Relaxed structures from a DFT study of the reaction CCTBA → CO* + C11H10Co2O5* (dissociative adsorption) on bare Al(111)

They can include metastable forms and reference structures, such as a clean host or a free molecule. Learned potentials proposed many of the starting structures, and made any amorphous part.

A slab (Al64), relaxed in r2SCAN+rVV10 with the first 32 atoms held:
64
Lattice="11.281 0 0 -5.6405 9.7696 0 0 0 30" pbc="T T F"
Al 0 1.628 6
Al 2.82 1.628 6
Al 5.641 1.628 6
Al 8.461 1.628 6
Al -1.41 4.071 6
Al 1.41 4.071 6
Al 4.23 4.071 6
Al 7.051 4.071 6
Al -2.82 6.513 6
Al 0 6.513 6
Al 2.82 6.513 6
Al 5.641 6.513 6
Al -4.23 8.956 6
Al -1.41 8.956 6
Al 1.41 8.956 6
Al 4.23 8.956 6
Al 1.41 0.814 8.303
Al 4.23 0.814 8.303
Al 7.051 0.814 8.303
Al 9.871 0.814 8.303
Al 0 3.257 8.303
Al 2.82 3.257 8.303
Al 5.64 3.257 8.303
Al 8.461 3.257 8.303
Al -1.41 5.699 8.303
Al 1.41 5.699 8.303
Al 4.23 5.699 8.303
Al 7.051 5.699 8.303
Al -2.82 8.141 8.303
Al 0 8.141 8.303
Al 2.82 8.141 8.303
Al 5.641 8.141 8.303
Al 0 0.002 10.587
Al 2.82 -0.001 10.588
Al 5.639 0 10.587
Al 8.46 0.001 10.586
Al 1.411 2.442 10.586
Al 4.231 2.441 10.587
Al 7.05 2.443 10.587
Al 9.869 2.443 10.587
Al -2.821 4.886 10.587
Al 0 4.883 10.586
Al 2.821 4.885 10.586
Al 5.641 4.884 10.587
Al -4.23 7.327 10.587
Al -1.411 7.327 10.587
Al 1.409 7.328 10.586
Al 4.231 7.329 10.586
Al -0.001 1.629 12.903
Al 2.821 1.628 12.905
Al 5.64 1.628 12.903
Al 8.46 1.629 12.905
Al -1.411 4.069 12.906
Al 1.41 4.07 12.901
Al 4.23 4.071 12.905
Al 7.051 4.071 12.903
Al -2.821 6.514 12.903
Al -0.001 6.513 12.903
Al 2.82 6.514 12.9
Al 5.641 6.514 12.901
Al -4.23 8.955 12.907
Al -1.409 8.956 12.903
Al 1.409 8.956 12.903
Al 4.23 8.957 12.899

A slab (Al64C12Co2H10O6), relaxed in r2SCAN+rVV10 with the first 32 atoms held:
94
Lattice="11.281 0 0 -5.6405 9.7696 0 0 0 30" pbc="T T F"
Al 0 1.628 6
Al 2.82 1.628 6
Al 5.641 1.628 6
Al 8.461 1.628 6
Al -1.41 4.071 6
Al 1.41 4.071 6
Al 4.23 4.071 6
Al 7.051 4.071 6
Al -2.82 6.513 6
Al 0 6.513 6
Al 2.82 6.513 6
Al 5.641 6.513 6
Al -4.23 8.956 6
Al -1.41 8.956 6
Al 1.41 8.956 6
Al 4.23 8.956 6
Al 1.41 0.814 8.303
Al 4.23 0.814 8.303
Al 7.051 0.814 8.303
Al 9.871 0.814 8.303
Al 0 3.257 8.303
Al 2.82 3.257 8.303
Al 5.64 3.257 8.303
Al 8.461 3.257 8.303
Al -1.41 5.699 8.303
Al 1.41 5.699 8.303
Al 4.23 5.699 8.303
Al 7.051 5.699 8.303
Al -2.82 8.141 8.303
Al 0 8.141 8.303
Al 2.82 8.141 8.303
Al 5.641 8.141 8.303
Al -0.002 0.003 10.578
Al 2.823 0.003 10.582
Al 5.639 -0.001 10.579
Al 8.462 0.001 10.582
Al -1.409 2.443 10.59
Al 1.41 2.445 10.592
Al 4.227 2.445 10.585
Al 7.052 2.443 10.582
Al -2.819 4.882 10.58
Al 0.003 4.884 10.592
Al 2.818 4.883 10.592
Al 5.638 4.884 10.587
Al -1.407 7.327 10.584
Al 1.41 7.323 10.584
Al 4.228 7.325 10.587
Al 7.048 7.325 10.573
Al 0.001 1.628 12.904
Al 2.821 1.628 12.907
Al 5.642 1.628 12.883
Al 8.462 1.629 12.903
Al -1.409 4.072 12.905
Al 1.41 4.07 12.919
Al 4.23 4.07 12.908
Al 7.05 4.071 12.899
Al -2.822 6.514 12.878
Al 0 6.513 12.908
Al 2.819 6.513 12.907
Al 5.64 6.513 12.901
Al -4.231 8.953 12.872
Al -1.41 8.955 12.906
Al 1.411 8.957 12.883
Al 4.231 8.955 12.897
O -4.311 9.158 16.149
O -2.666 6.201 16.245
O 5.546 1.768 16.3
O 1.484 8.666 16.297
C -1.944 6.849 16.85
C -3.412 9.49 16.773
C 4.764 1.147 16.856
C 0.555 8.329 16.87
Co 3.589 0.205 17.814
Co -0.85 7.834 17.855
H 7.202 6.721 18.618
C 2.859 1.554 18.656
C -0.049 6.579 18.774
H 6.427 8.301 18.798
O 2.398 2.455 19.189
C -2.098 8.569 19.187
C -0.927 9.224 19.209
C 6.921 7.492 19.337
O 0.501 5.773 19.371
H -0.196 9.647 19.88
H 6.199 7.058 20.032
C -3.143 8.005 20.104
H -2.261 6.019 20.247
H 1.57 0.158 20.548
C -2.519 6.851 20.903
C -3.58 9.11 21.078
H -1.616 7.174 21.425
H -3.235 6.49 21.644
H -2.726 9.514 21.625
H -4.291 8.702 21.799

A slab (Al64C12Co2H10O6), relaxed in r2SCAN+rVV10 with the first 32 atoms held:
94
Lattice="11.281 0 0 -5.6405 9.7696 0 0 0 30" pbc="T T F"
Al 0 1.628 6
Al 2.82 1.628 6
Al 5.641 1.628 6
Al 8.461 1.628 6
Al -1.41 4.071 6
Al 1.41 4.071 6
Al 4.23 4.071 6
Al 7.051 4.071 6
Al -2.82 6.513 6
Al 0 6.513 6
Al 2.82 6.513 6
Al 5.641 6.513 6
Al -4.23 8.956 6
Al -1.41 8.956 6
Al 1.41 8.956 6
Al 4.23 8.956 6
Al 1.41 0.814 8.303
Al 4.23 0.814 8.303
Al 7.051 0.814 8.303
Al 9.871 0.814 8.303
Al 0 3.257 8.303
Al 2.82 3.257 8.303
Al 5.64 3.257 8.303
Al 8.461 3.257 8.303
Al -1.41 5.699 8.303
Al 1.41 5.699 8.303
Al 4.23 5.699 8.303
Al 7.051 5.699 8.303
Al -2.82 8.141 8.303
Al 0 8.141 8.303
Al 2.82 8.141 8.303
Al 5.641 8.141 8.303
Al 2.821 0 10.59
Al 5.639 0.002 10.587
Al 8.46 -0.001 10.585
Al -1.412 2.443 10.577
Al 1.413 2.442 10.583
Al 4.231 2.442 10.591
Al 7.048 2.444 10.584
Al -2.822 4.887 10.587
Al 0 4.884 10.582
Al 2.822 4.884 10.584
Al 5.641 4.885 10.59
Al -4.23 7.327 10.592
Al -1.413 7.329 10.583
Al 1.411 7.329 10.578
Al 4.233 7.326 10.587
Al -5.639 9.767 10.58
Al -0.002 1.629 12.878
Al 2.82 1.628 12.909
Al 5.641 1.629 12.909
Al 8.461 1.628 12.892
Al -1.408 4.073 12.896
Al 1.408 4.069 12.899
Al 4.232 4.07 12.905
Al 7.051 4.071 12.904
Al -2.819 6.513 12.91
Al 0.002 6.514 12.88
Al 2.82 6.514 12.894
Al 5.641 6.512 12.91
Al -4.229 8.955 12.904
Al -1.41 8.956 12.906
Al 1.411 8.956 12.9
Al 4.23 8.955 12.9
O 0.252 1.185 16.215
O 8.615 2.903 16.335
O 0.005 6.925 16.25
O 2.841 5.264 16.389
C 0.618 2.063 16.849
C -1.979 3.61 16.912
C 2.169 4.522 16.938
C -0.378 6.033 16.854
Co 1.152 3.404 17.893
Co -0.94 4.689 17.882
H 9.128 1.497 18.696
C 2.445 2.62 18.769
C -2.155 5.581 18.769
H 10.682 0.689 18.945
O 3.312 2.125 19.329
C -0.268 3.446 19.251
C 0.434 4.591 19.251
O -2.934 6.19 19.344
C 9.871 1.221 19.445
H 0.877 5.322 19.909
H 9.4 0.533 20.151
C -0.886 2.449 20.186
H 8.432 3.393 20.239
H 0.995 1.484 20.72
C 9.237 3.133 20.928
C 0.178 2.017 21.206
H -1.71 4.042 21.431
H 8.832 2.452 21.68
H 0.591 2.879 21.734
H -0.271 1.346 21.941

A slab (Al64C12Co2H10O6), relaxed in r2SCAN+rVV10 with the first 32 atoms held:
94
Lattice="11.281 0 0 -5.6405 9.7696 0 0 0 30" pbc="T T F"
Al 0 1.628 6
Al 2.82 1.628 6
Al 5.641 1.628 6
Al 8.461 1.628 6
Al -1.41 4.071 6
Al 1.41 4.071 6
Al 4.23 4.071 6
Al 7.051 4.071 6
Al -2.82 6.513 6
Al 0 6.513 6
Al 2.82 6.513 6
Al 5.641 6.513 6
Al -4.23 8.956 6
Al -1.41 8.956 6
Al 1.41 8.956 6
Al 4.23 8.956 6
Al 1.41 0.814 8.303
Al 4.23 0.814 8.303
Al 7.051 0.814 8.303
Al 9.871 0.814 8.303
Al 0 3.257 8.303
Al 2.82 3.257 8.303
Al 5.64 3.257 8.303
Al 8.461 3.257 8.303
Al -1.41 5.699 8.303
Al 1.41 5.699 8.303
Al 4.23 5.699 8.303
Al 7.051 5.699 8.303
Al -2.82 8.141 8.303
Al 0 8.141 8.303
Al 2.82 8.141 8.303
Al 5.641 8.141 8.303
Al 5.649 0.003 10.566
Al 8.467 0.002 10.589
Al 1.428 2.434 10.577
Al 4.222 2.422 10.584
Al 7.057 2.443 10.579
Al 9.865 2.442 10.561
Al -0.003 4.889 10.569
Al 2.826 4.884 10.565
Al 5.653 4.881 10.577
Al 8.462 4.88 10.578
Al -4.232 7.335 10.579
Al -1.404 7.328 10.556
Al 1.419 7.323 10.576
Al 4.234 7.321 10.583
Al -5.622 9.755 10.595
Al 2.788 0.01 10.653
Al -0.043 1.675 12.806
Al -1.365 8.945 12.821
Al 5.647 1.626 12.885
Al 8.451 1.632 12.9
Al -1.417 4.091 12.883
Al 1.41 4.091 12.852
Al 4.231 4.057 12.863
Al 7.05 4.064 12.893
Al -2.803 6.495 12.866
Al 0.011 6.509 12.878
Al 2.824 6.515 12.891
Al 5.627 6.484 12.892
Al 1.429 8.954 12.899
Al 4.231 8.955 12.891
Al -4.248 8.868 13.046
Al 2.825 1.67 13.083
C 2.053 0.796 14.843
O -4.054 9.386 14.847
C 3.132 3.494 16.042
O -1.461 7.894 15.976
O 3.669 4.511 16.104
Co 2.252 1.963 16.308
C 0.627 2.569 16.262
O -0.433 3.014 16.259
O 6.197 2.317 16.367
C -1.538 8.906 16.513
C 5.343 1.675 16.783
H -4.314 8.031 16.817
H 10.832 0.114 16.94
Co 4.034 0.659 17.415
C 2.098 0.727 17.83
C -4.278 8.08 17.905
C 10.971 0.153 18.023
C 2.697 1.876 18.182
H -3.306 7.712 18.238
H 6.235 7.415 18.306
H -0.535 1.163 18.368
C -4.524 9.504 18.404
H 4.617 9.237 18.485
C 4.736 0.176 18.945
H 2.773 2.579 18.997
C -4.382 9.535 19.933
O -0.44 9.647 19.948
H -3.371 9.258 20.237
H 1.04 0.76 20.326
H -5.077 8.825 20.385

A slab (Al64C12Co2H10O6), relaxed in r2SCAN+rVV10 with the first 32 atoms held:
94
Lattice="11.281 0 0 -5.6405 9.7696 0 0 0 30" pbc="T T F"
Al 0 1.628 6
Al 2.82 1.628 6
Al 5.64 1.628 6
Al 8.461 1.628 6
Al -1.41 4.071 6
Al 1.41 4.071 6
Al 4.23 4.071 6
Al 7.051 4.071 6
Al -2.82 6.513 6
Al 0 6.513 6
Al 2.82 6.513 6
Al 5.64 6.513 6
Al -4.23 8.956 6
Al -1.41 8.956 6
Al 1.41 8.956 6
Al 4.23 8.956 6
Al 1.41 0.814 8.303
Al 4.23 0.814 8.303
Al 7.051 0.814 8.303
Al 9.871 0.814 8.303
Al 0 3.257 8.303
Al 2.82 3.257 8.303
Al 5.64 3.257 8.303
Al 8.461 3.257 8.303
Al -1.41 5.699 8.303
Al 1.41 5.699 8.303
Al 4.23 5.699 8.303
Al 7.051 5.699 8.303
Al -2.82 8.141 8.303
Al 0 8.141 8.303
Al 2.82 8.141 8.303
Al 5.64 8.141 8.303
Al 2.818 0.002 10.582
Al 5.64 0 10.575
Al 8.464 0.001 10.587
Al 11.279 0.002 10.585
Al -1.409 2.442 10.591
Al 1.409 2.444 10.594
Al 4.227 2.445 10.581
Al 7.053 2.444 10.58
Al 0.001 4.88 10.587
Al 2.818 4.884 10.592
Al 5.639 4.885 10.589
Al 8.46 4.882 10.586
Al -1.411 7.326 10.578
Al 1.413 7.325 10.579
Al 4.23 7.327 10.589
Al 7.047 7.326 10.58
Al 0 1.628 12.912
Al 2.819 1.629 12.905
Al 5.64 1.629 12.877
Al 8.461 1.628 12.906
Al -1.411 4.071 12.907
Al 1.409 4.072 12.918
Al 4.229 4.071 12.907
Al 7.048 4.07 12.903
Al -2.824 6.512 12.889
Al 0 6.512 12.882
Al 2.821 6.513 12.904
Al 5.639 6.513 12.907
Al -4.233 8.955 12.887
Al -1.411 8.956 12.888
Al 1.411 8.957 12.886
Al 4.23 8.956 12.909
H -1.636 7.313 15.961
H 0.569 8.544 16.015
O 5.59 1.648 16.135
H -0.842 5.756 16.207
H 1.368 6.975 16.153
O -3.966 8.934 16.264
C -1.274 6.619 16.723
C 0.933 7.798 16.726
C 4.864 1.086 16.819
C -3.112 9.355 16.899
H -2.124 6.275 17.315
H 1.725 8.25 17.326
C -0.204 7.279 17.605
Co 3.772 0.242 17.94
H 0.74 5.383 18.035
C -0.851 8.383 18.386
O 7.768 1.076 18.551
C 0.346 6.237 18.59
C 2.783 1.523 18.694
C 6.835 0.614 19.021
O 2.138 2.332 19.176
H 1.156 6.652 19.19
H -0.436 5.877 19.262
C -1.823 8.609 19.283
Co -0.263 9.663 19.756
H -2.586 8.11 19.86
C 4.735 1.114 20.889
C 0.456 8.591 20.937
O 4.309 1.882 21.619
O 0.909 7.904 21.73

A slab (Al64C12Co2H10O6), relaxed in r2SCAN+rVV10 with the first 32 atoms held:
94
Lattice="11.281 0 0 -5.6405 9.7696 0 0 0 30" pbc="T T F"
Al 0 1.628 6
Al 2.82 1.628 6
Al 5.641 1.628 6
Al 8.461 1.628 6
Al -1.41 4.071 6
Al 1.41 4.071 6
Al 4.23 4.071 6
Al 7.051 4.071 6
Al -2.82 6.513 6
Al 0 6.513 6
Al 2.82 6.513 6
Al 5.641 6.513 6
Al -4.23 8.956 6
Al -1.41 8.956 6
Al 1.41 8.956 6
Al 4.23 8.956 6
Al 1.41 0.814 8.303
Al 4.23 0.814 8.303
Al 7.051 0.814 8.303
Al 9.871 0.814 8.303
Al 0 3.257 8.303
Al 2.82 3.257 8.303
Al 5.64 3.257 8.303
Al 8.461 3.257 8.303
Al -1.41 5.699 8.303
Al 1.41 5.699 8.303
Al 4.23 5.699 8.303
Al 7.051 5.699 8.303
Al -2.82 8.141 8.303
Al 0 8.141 8.303
Al 2.82 8.141 8.303
Al 5.641 8.141 8.303
Al 8.468 0.001 10.539
Al 8.456 4.882 10.547
Al -1.411 2.445 10.55
Al 1.438 2.425 10.577
Al 4.205 2.421 10.59
Al 7.043 2.441 10.561
Al 0.01 4.891 10.599
Al 2.81 4.878 10.615
Al 5.639 4.878 10.574
Al 1.412 7.304 10.592
Al 4.235 7.322 10.569
Al -4.23 7.356 10.572
Al -1.416 7.365 10.553
Al -5.605 9.761 10.569
Al -0.036 9.752 10.554
Al -2.8 9.766 10.781
Al -0.045 1.635 12.794
Al 8.442 1.625 12.842
Al -1.431 4.074 12.841
Al -2.837 6.523 12.794
Al 1.397 8.96 12.781
Al 4.24 8.972 12.838
Al 5.617 1.587 12.857
Al 1.401 4.026 12.9
Al 4.23 4.045 12.896
Al 7.04 4.059 12.858
Al 2.891 6.543 12.907
Al 5.657 6.503 12.878
Al -0.101 6.586 12.868
Al 2.828 1.593 13.148
Al -4.211 8.951 13.095
Al -1.436 8.955 13.557
C 1.328 5.826 14.273
Co 2.466 0.143 15.416
C 1.925 1.795 15.422
O 1.33 5.821 15.472
C -4.656 9.015 15.702
O 1.558 9.078 15.653
O 1.503 2.79 15.849
C 0.431 8.861 15.764
O -2.745 6.096 15.931
C -2.129 7.064 16.004
O 5.654 8.528 16.094
Co -1.196 8.521 16.354
C 3.926 0.66 16.599
H 4.522 1.556 16.678
C -2.574 9.688 17.283
C -0.517 7.848 17.828
H 0.455 0.553 17.965
H -4.443 7.851 18.208
H 1.573 1.844 18.424
C -3.228 9.61 18.636
C 1.24 0.834 18.666
O -0.035 7.327 18.724
H -2.91 7.489 19.013
C -3.734 8.203 18.957
H 3.781 1.298 19.499
C 3.44 0.279 19.692
H 0.81 0.846 19.67
H -1.332 9.392 19.714
H -4.24 8.208 19.924
H 2.976 0.254 20.68

A slab (Al64C12Co2H10O6), relaxed in r2SCAN+rVV10 with the first 32 atoms held:
94
Lattice="11.281 0 0 -5.6405 9.7696 0 0 0 30" pbc="T T F"
Al 0 1.628 6
Al 2.82 1.628 6
Al 5.641 1.628 6
Al 8.461 1.628 6
Al -1.41 4.071 6
Al 1.41 4.071 6
Al 4.23 4.071 6
Al 7.051 4.071 6
Al -2.82 6.513 6
Al 0 6.513 6
Al 2.82 6.513 6
Al 5.641 6.513 6
Al -4.23 8.956 6
Al -1.41 8.956 6
Al 1.41 8.956 6
Al 4.23 8.956 6
Al 1.41 0.814 8.303
Al 4.23 0.814 8.303
Al 7.051 0.814 8.303
Al 9.871 0.814 8.303
Al 0 3.257 8.303
Al 2.82 3.257 8.303
Al 5.64 3.257 8.303
Al 8.461 3.257 8.303
Al -1.41 5.699 8.303
Al 1.41 5.699 8.303
Al 4.23 5.699 8.303
Al 7.051 5.699 8.303
Al -2.82 8.141 8.303
Al 0 8.141 8.303
Al 2.82 8.141 8.303
Al 5.641 8.141 8.303
Al 4.222 7.32 10.544
Al 0.013 0.034 10.561
Al 2.813 0.025 10.586
Al 8.454 -0.001 10.56
Al -1.378 2.418 10.567
Al 4.192 2.432 10.564
Al 7.053 2.448 10.558
Al -2.82 4.89 10.553
Al 0.02 4.868 10.571
Al 2.789 4.866 10.564
Al 5.645 4.889 10.551
Al -4.23 7.334 10.57
Al -1.403 7.316 10.579
Al 1.383 7.329 10.648
Al -0.002 9.766 10.567
Al 1.394 2.42 10.76
Al 5.661 1.639 12.824
Al -1.394 4.038 12.797
Al 4.265 4.086 12.785
Al 7.066 4.079 12.849
Al 2.853 6.5 12.843
Al -1.437 8.977 12.842
Al 4.269 8.981 12.793
Al 8.483 1.642 12.855
Al 0.003 6.439 12.948
Al -2.812 6.513 12.86
Al 5.653 6.527 12.851
Al -4.248 8.976 12.867
Al 1.449 8.99 12.924
Al 2.81 1.617 13.106
Al 1.421 4.006 13.091
Al 0.001 1.642 13.544
C 0.621 7.721 14.503
C 3.468 2.009 15.38
Co 1.821 2.566 15.412
C 2.031 4.287 15.687
O 0.553 7.847 15.672
O 4.123 8.897 15.705
C 10.203 0.19 15.796
O 4.517 1.745 15.814
O -1.468 4.429 15.912
C -1.057 3.358 15.99
O 2.308 5.345 16.055
Co -0.452 1.742 16.359
C 1.417 1.076 16.601
H 1.807 0.073 16.686
C 1.305 2.207 17.28
C 9.892 1.61 17.836
H 3.383 3.906 17.935
H 0.97 4.829 18.159
H 3.727 2.248 18.445
C 1.623 2.801 18.625
O 9.187 1.543 18.735
C 3.125 3.133 18.657
H -0.263 3.837 18.947
C 0.805 4.059 18.912
H 1.94 0.84 19.519
H 0.297 1.458 19.74
C 1.348 1.738 19.701
H 3.386 3.496 19.653
H 1.094 4.47 19.882
H 1.623 2.138 20.68

A slab (Al64C12Co2H10O6), relaxed in r2SCAN+rVV10 with the first 32 atoms held:
94
Lattice="11.281 0 0 -5.6405 9.7696 0 0 0 30" pbc="T T F"
Al 0 1.628 6
Al 2.82 1.628 6
Al 5.641 1.628 6
Al 8.461 1.628 6
Al -1.41 4.071 6
Al 1.41 4.071 6
Al 4.23 4.071 6
Al 7.051 4.071 6
Al -2.82 6.513 6
Al 0 6.513 6
Al 2.82 6.513 6
Al 5.641 6.513 6
Al -4.23 8.956 6
Al -1.41 8.956 6
Al 1.41 8.956 6
Al 4.23 8.956 6
Al 1.41 0.814 8.303
Al 4.23 0.814 8.303
Al 7.051 0.814 8.303
Al 9.871 0.814 8.303
Al 0 3.257 8.303
Al 2.82 3.257 8.303
Al 5.64 3.257 8.303
Al 8.461 3.257 8.303
Al -1.41 5.699 8.303
Al 1.41 5.699 8.303
Al 4.23 5.699 8.303
Al 7.051 5.699 8.303
Al -2.82 8.141 8.303
Al 0 8.141 8.303
Al 2.82 8.141 8.303
Al 5.641 8.141 8.303
Al 4.234 7.326 10.544
Al -0.002 0.005 10.555
Al 2.824 0.037 10.592
Al 5.63 0.006 10.554
Al 8.454 0.003 10.556
Al -1.404 2.442 10.558
Al 1.432 2.408 10.605
Al 7.043 2.447 10.561
Al 4.183 2.456 10.625
Al -2.814 4.889 10.556
Al 0.019 4.887 10.599
Al 2.826 4.879 10.619
Al 5.627 4.878 10.569
Al -4.22 7.326 10.561
Al -1.408 7.321 10.56
Al 1.407 7.311 10.6
Al 5.613 1.627 12.84
Al 7.069 4.071 12.845
Al 5.672 6.528 12.839
Al -4.226 8.946 12.837
Al -1.412 8.962 12.834
Al 4.223 8.974 12.832
Al -0.02 1.593 12.904
Al 8.449 1.628 12.856
Al 1.41 3.959 12.861
Al -1.412 4.066 12.863
Al -2.818 6.503 12.87
Al -0.048 6.544 12.902
Al 2.895 6.579 12.864
Al 1.406 8.972 12.859
Al 4.265 4.118 13.037
Al 2.744 1.549 13.471
C 1.47 5.661 14.221
O 4.161 4.033 15.034
C 3.432 3.16 15.441
O 1.506 5.666 15.421
O -1.069 3.85 15.578
O 5.313 8.61 15.847
C 3.551 0.332 15.899
Co 2.616 1.779 15.928
C -0.529 2.915 15.997
O -1.394 9.18 15.988
C 5.506 9.705 16.15
Co 0.188 1.537 16.81
H 3.284 4.807 17.455
H 0.774 4.977 17.507
C 1.94 1.078 17.607
C 1.794 2.4 17.627
H 2.244 0.255 18.232
C 10.405 1.463 18.206
H 4.129 3.537 18.363
C 3.299 4.246 18.39
C 0.829 4.556 18.508
C 1.961 3.533 18.614
H -0.134 4.103 18.753
O 9.672 1.413 19.085
H 3.473 4.952 19.206
H 1.008 5.37 19.214
C 1.952 2.906 20.018
H 2.797 2.228 20.15
H 1.03 2.347 20.192
H 2.018 3.692 20.774

A slab (Al64C12Co2H10O6), relaxed in r2SCAN+rVV10 with the first 32 atoms held:
94
Lattice="11.281 0 0 -5.6405 9.7696 0 0 0 30" pbc="T T F"
Al 0 1.628 6
Al 2.82 1.628 6
Al 5.64 1.628 6
Al 8.461 1.628 6
Al -1.41 4.071 6
Al 1.41 4.071 6
Al 4.23 4.071 6
Al 7.051 4.071 6
Al -2.82 6.513 6
Al 0 6.513 6
Al 2.82 6.513 6
Al 5.64 6.513 6
Al -4.23 8.956 6
Al -1.41 8.956 6
Al 1.41 8.956 6
Al 4.23 8.956 6
Al 1.41 0.814 8.303
Al 4.23 0.814 8.303
Al 7.051 0.814 8.303
Al 9.871 0.814 8.303
Al 0 3.257 8.303
Al 2.82 3.257 8.303
Al 5.64 3.257 8.303
Al 8.461 3.257 8.303
Al -1.41 5.699 8.303
Al 1.41 5.699 8.303
Al 4.23 5.699 8.303
Al 7.051 5.699 8.303
Al -2.82 8.141 8.303
Al 0 8.141 8.303
Al 2.82 8.141 8.303
Al 5.64 8.141 8.303
Al 5.635 0.041 10.566
Al 8.459 0.031 10.574
Al 4.257 2.433 10.566
Al 9.838 2.433 10.57
Al 1.404 2.46 10.55
Al 0.018 4.882 10.561
Al 2.813 4.88 10.571
Al 5.663 4.863 10.587
Al 8.428 4.862 10.568
Al -1.409 7.326 10.558
Al 1.414 7.325 10.556
Al 4.23 7.325 10.575
Al 7.049 7.317 10.574
Al -2.826 9.762 10.558
Al 5.635 9.764 10.573
Al 7.028 2.433 10.786
Al 0.006 1.63 12.834
Al 2.836 1.629 12.799
Al -1.385 4.085 12.783
Al -2.812 6.523 12.831
Al 0.006 6.531 12.842
Al 1.405 8.988 12.8
Al 4.248 4.032 12.852
Al 1.423 4.079 12.943
Al 2.834 6.52 12.856
Al 5.648 6.501 12.872
Al -4.232 8.955 12.878
Al -1.402 8.973 12.851
Al 4.227 8.961 12.882
Al 8.443 1.634 13.13
Al 7.03 4.043 13.139
Al 5.663 1.597 13.578
C 1.188 4.301 14.924
C 7.842 4.376 15.418
Co 7.415 2.7 15.472
O 2.767 1.701 15.737
C 8.982 1.938 15.665
C 3.896 1.482 15.84
O -2.993 5.401 15.752
H 4.025 4.404 15.909
H 5.42 5.491 15.897
O 1.344 8.406 15.912
C 0.749 9.387 15.972
O 9.993 1.583 16.098
O 1.058 4.414 16.055
Co 5.524 1.106 16.39
C 4.688 4.999 16.542
C 6.123 2.979 16.946
H 4.088 5.773 17.027
C 7.041 2.071 17.253
C 5.372 4.12 17.587
H 7.153 5.378 17.81
C 4.958 0.463 17.926
H 3.53 3.01 18.009
H 7.678 1.734 18.055
C 6.361 4.952 18.421
C 4.307 3.558 18.543
H 5.824 5.772 18.902
O -1.042 9.769 18.907
H 3.83 4.39 19.067
H 6.816 4.337 19.2
H 4.755 2.9 19.289
